DFT results

1. Sr2CdAs2 (Cmc21): HSE calculated direct band gap 1.20 eV
2. orthorhombic EuOsB4 (Cmmm): r²SCAN magnetization M 1.05 μ_B/atom
3. cubic K2MgCoF6 (Fm-3m): r2SCAN+U magnetization M 0.00 μ_B/atom
4. BeB7 (Cm): r2SCAN+rVV10 mean atomic volume 7.3 A^3/atom
5. tetragonal GaNbO4 (gallium orthoniobate) (P-421m): r²SCAN energy relative to the most stable decomposition products 45 meV per atom
6. TaFeB (P-62m), no spin: r²SCAN modulus of rigidity (G) 191 GPa, Young's modulus 475 GPa
7. orthorhombic SrPd (Pnma): r²SCAN mean atomic volume 27.1 A^3/atom
8. trigonal Lu8B18O27Cl24 (P3): r2SCAN+rVV10 mean atomic volume 17.8 A^3/atom
9. tetragonal PdGeI4 (I4/mcm): HSE calculated band gap 1.11 eV
10. cubic HfAuAl (F-43m): HSE calculated direct band gap 1.13 eV, mass density 10.93 g/cc
11. monoclinic MnHfO4 (P2/c): r2SCAN+U max. atomic moment 2.53 Bohr magnetons, spontaneous magnetization 0.00 T, energy advantage of parallel spin alignment over the best alternative arrangement -22 meV per magnetic atom
12. monoclinic CuAlO(PO4) (C2/m): r²SCAN mean atomic volume 11.2 A^3/atom